{"compound": "SiH2Cl adsorbate on the Si termination of HfSi(210) (axis convention b < c < a)", "method": "rev-vdW-DF2", "shortest Si-Hf distance (adsorbate Si, surface Hf) [Å]": 2.61, "shortest H-Hf distance (adsorbate H, surface Hf) [Å]": 2.13, "shortest Cl-Hf distance (adsorbate Cl, surface Hf) [Å]": 2.66, "r_max(Si–H), adsorbate-internal bonds [Å]": 1.61, "length of the Si–Cl bond in the adsorbed state [Å]": 2.33}